Computed values

Crystal & Symmetry & Method & Result \\
\hline
Mg4Ag3PdSb4 & P-43m & PET-OMAD-S (machine-learned potential) & K0 66 GPa \\
zinc-blende boron antimonide & - & PBEsol & Hill-averaged Poisson ratio 0.178; empirically predicted hardness HV 13.06 GPa; vL (polycrystal) 5.984 km/s; polycrystalline transverse sound velocity 3.744 km/s; Debye temperature from elastic wave velocities 470.0 K \\
strontium diboride & P6/mmm & MACE-MPA-0 (machine-learned potential) & ΔHf 0.16 eV atom⁻¹ \\
CaPd5 & P6/mmm & PBEsol & K0 137 GPa \\